crystal; case; functional; remark; result
H-covered 4H-SiC(0001); neutral B atom on Si's site, 0.98 nm² cell; r2SCAN+rVV10; this method missed its lab check; "segregation energy from the fifth atomic layer to the top atomic layer (negative if favourable) -0.17 eV; segregation energy from the fifth atomic layer to the third atomic layer (negative if favourable) 0.05 eV; segregation energy from the fifth atomic layer to the top atomic layer, with that site's H gone to the gas as ½ H2 (negative if favourable) -1.57 eV"
free-standing α-PbO2-type (Pbcn) GeO2(100) slab with 5 cation layers; indices based on a 4.3 × 5.3 × 4.8 Å unit cell, bare surfaces; r2SCAN on r2SCAN+rVV10 geometries; not checked against measurements; "surface energy (mean of both faces) 1.81 J/m2; energy relative to the bulk rutile (P42/mnm) phase 684.4 meV per cation; energy of the crystal that it was cut from relative to the bulk rutile (P42/mnm) phase 108.8 meV per cation; magnitude of the difference between its faces' vacuum levels 0.01 eV"
polar orthorhombic (Pca21) HfO2 with Sc on 12.5% of the cation sites and compensating vacancies on 3.12% of the O sites; (001) film at -2% biaxial strain, one quasi-random Hf28Sc4O62 cell; r2SCAN+rVV10; -; "volume per cation site 32.19 Å³; mean polar displacement of the anions from their fluorite sites 0.248 Å; mean in-plane stress (positive if tensile) -9.9 GPa"
pair of neutral Li and C atoms in vacuum; lowest state identified, negative values mean the carbon end is negative; scalar-relativistic r2SCAN; -; "dipole moment (0.05 Å apart) -0.07 D; dipole moment (0.07 Å apart) -0.15 D; dipole moment (0.1 Å apart) -0.32 D; dipole moment (0.125 Å apart) -0.48 D; dipole moment (0.15 Å apart) -0.64 D; dipole moment (0.2 Å apart) -0.96 D"
methylated amorphous SiO2 (a model of SiOCH), with 2.8 Si-CH3 and 1.4 OH per nm²; "reaction EtOH → OEt* + H* (by O-H scission, opening one of the surface's Si-O bonds; EtOH = ethanol), 1.45 nm² cell, gas at 10 Pa"; transition-state theory on optB88-vdW//r2SCAN+rVV10; "r2SCAN+rVV10 missed its lab check on sticking probabilities; one patch of a glass that a learned potential made; the slab may have a lower form"; "Arrhenius activation energy of the reaction from the adsorbed state (250 °C) 0.87 eV; log10 of the rate constant of the reaction from the adsorbed state in s⁻¹ (250 °C) 3.2; log10 of the reverse rate constant in s⁻¹ (250 °C) 4.5; log10 of the forward rate per site in s⁻¹, ignoring the reverse reaction (250 °C) -1.5"
cyclo[C(C)CHCHCHCH](ads) on Rh(211); -; r2SCAN+rVV10//rev-vdW-DF2; "the same calculation in rev-vdW-DF2 missed its lab check; the slab's lower magnetic state isn't used"; formation energy (against CH4(g) and H2(g)) 5.77 eV
gas-phase dissociation ZnCl(OiPr)⁺ → Zn(OiPr)⁺ + Cl; -; ωB97M-V//ωB97X-D3(BJ); "not checked against measurements; the ion is at best metastable"; dissociation energy at 0 K 3.21 eV
planar-constrained hexagonal h-AlN with 8.33% of the cations replaced by B; pinned to the wurtzite polymorph's (0001) surface mesh, biaxial in-plane strain of +1%, cation disorder from a single Al44B4N48 SQS; r2SCAN; not checked against measurements; energy relative to the wurtzite film 343.5 meV per formula unit